First-principles data

formula & method & remark & result \\
\hline
single Hf adatom at a type-A step edge (square microfacet) of Ni(111) & transition-state theory on r2SCAN+rVV10 with RPBE's prefactor & this method missed its lab check on barriers; the prefactor is assumed, and may be tenfold off & step-edge exchange rate per path for adatom descent at 25 °C 6.4e+08 s⁻¹; step-edge exchange rate per path for adatom descent at 100 °C 3.1e+09 s⁻¹; step-edge exchange rate per path for adatom descent at 250 °C 1.9e+10 s⁻¹; step-edge exchange rate per path for adatom descent at 400 °C 5.1e+10 s⁻¹ \\
single Sn adatom at a type-A step edge (square microfacet) of Ru(0001) & transition-state theory on PBEsol & the same calculation in r2SCAN+rVV10 missed its lab check on barriers; the prefactor is assumed, and may be tenfold off & step-edge exchange rate per path for adatom descent at 25 °C 0.018 s⁻¹; step-edge exchange rate per path for adatom descent at 100 °C 11 s⁻¹; step-edge exchange rate per path for adatom descent at 250 °C 17000 s⁻¹; step-edge exchange rate per path for adatom descent at 400 °C 1e+06 s⁻¹ \\
single Mg atom adsorbed at the B step edge (triangular microfacet) of Pt(111) & transition-state theory on RPBE with PBEsol's prefactor & the same calculation in r2SCAN+rVV10 missed its lab check on barriers; the program warned about an electronic state; the prefactor is assumed, and may be tenfold off & step-edge exchange rate per path for adatom descent at 25 °C 13 s⁻¹; step-edge exchange rate per path for adatom descent at 100 °C 2600 s⁻¹; step-edge exchange rate per path for adatom descent at 250 °C 1.1e+06 s⁻¹; step-edge exchange rate per path for adatom descent at 400 °C 2.9e+07 s⁻¹ \\
a single Ag adatom at a B step (with a triangular microfacet) of Ti(0001) & transition-state theory on r2SCAN+rVV10 with PBEsol's prefactor & this method missed its lab check on barriers; the prefactor is assumed, and may be tenfold off & step-edge exchange rate per path for adatom descent at 25 °C 410000 s⁻¹; step-edge exchange rate per path for adatom descent at 100 °C 8.4e+06 s⁻¹; step-edge exchange rate per path for adatom descent at 250 °C 2.7e+08 s⁻¹; step-edge exchange rate per path for adatom descent at 400 °C 1.8e+09 s⁻¹ \\
single Ag atom adsorbed at the B step edge (triangular microfacet) of Al(111) & transition-state theory on r2SCAN+rVV10 & this method missed its lab check on barriers; the prefactor is assumed, and may be tenfold off & step-edge exchange rate per path for adatom descent at 25 °C 5.2e+10 s⁻¹ \\